First-principles data

## B11 TiCu(001) surface, outermost layer Cu, subsurface Ti
r²SCAN results
WF: 4.50 eV

## Ta₄W₃Fe(010) surface [Pmmm], outermost layer Ta₂WFe, subsurface Ta₂W₂
r²SCAN results
WF: 4.62 eV

## Pt₄Zn₃Al(101) surface [I4/mmm], outermost layer a half-occupied layer of Zn, subsurface Pt, Zn, Pt and Al
r²SCAN results
WF: 4.66 eV

## Sc₂RuZn₂(001) surface [I4/mmm], outermost layer Sc, subsurface Ru
r²SCAN results
WF: 3.23 eV

## Mg₅Pt₄Au(001) surface [P4/mmm], outermost layer Mg, subsurface Pt, Mg, Pt, Mg, Pt, Mg and Pt
r²SCAN results
WF: 3.46 eV

## CuZnCr₄Se₈(100) surface [F4̄3m], outermost layer 2 Se, subsurface Cr₂Se₂
r²SCAN results
WF: 5.75 eV

## Ag₂HgSnTe₂Se₂(001) surface [Fmm2], outermost layer a half-occupied layer of Ag, subsurface 2 Se
r2SCAN+rVV10 results
WF: 5.20 eV

## MgPdAgGa(100) surface [F4̄3m], outermost layer a half-occupied layer of PdAg, subsurface MgGa
r²SCAN results
WF: 4.24 eV

## cubic SrCoO₃(100) surface, outermost layer CoO₂, subsurface SrO
r²SCAN results
WF: 6.19 eV

## LaFeSi₂(010) surface [Cmcm], outermost layer a half-occupied layer of La, subsurface Si
r²SCAN results
WF: 2.15 eV

## CrB-type CaSi(110) surface, outermost layer Ca, subsurface Si
r²SCAN results
WF: 2.25 eV

## SrRuO₃(110) surface [Cm], outermost layer Sr, subsurface O and Sr
r²SCAN results
WF: 2.75 eV
experiment: SrRuO3 (perovskite, Pnma): work function = 5.2 eV

## Sr2Zn4InGe3 [P-4m2], (001) surface, ending in half a plane of Zn over Sr
r²SCAN results
WF: 3.62 eV

## ScMgNi(001) surface [Cmcm], outermost layer ScMgNi, subsurface ScMgNi
r²SCAN results
WF: 3.60 eV

## Co₂AlSi(110) surface [Fm3̄m], outermost layer Co₂AlSi, subsurface Co₂AlSi
r²SCAN results
WF: 4.80 eV

## thiospinel CuIr₂S₄(100) surface [Fd3̄m], outermost layer a half-occupied layer of Cu, subsurface 2 S
r²SCAN results
WF: 5.07 eV

## Sc₅AsSe₄(001) surface [Immm], outermost layer Se, subsurface Sc
r²SCAN results
WF: 2.94 eV

## Ti₃NiIr₂GaAl₂(010) surface [Amm2], outermost layer TiNiGa, subsurface Al
r²SCAN results
WF: 4.42 eV

## L12 Cu₃Al(110) surface, outermost layer a half-occupied layer of CuAl, subsurface 2 Cu
r²SCAN results
WF: 4.59 eV

## CuGeAsSe(101̄1) surface [R3m], outermost layer a half-occupied layer of Cu, subsurface Se
r²SCAN results
WF: 5.34 eV

## In₅S₈(111) surface [F4̄3m], outermost layer a half-occupied layer of In, subsurface 3 S
r²SCAN results
WF: 5.40 eV

## Fe2MnSi [Fm-3m], (111) surface, ending in Fe over Si
r²SCAN results
WF: 3.55 eV

## Eu2CdAs2 [Cmc21], (100) surface, ending in Eu2CdAs2 over Eu2CdAs2
r2SCAN+rVV10 results
WF: 3.50 eV

## Y2IrPtSi4 [Amm2], (001) surface, ending in Pt over 2 Si
r²SCAN results
WF: 4.79 eV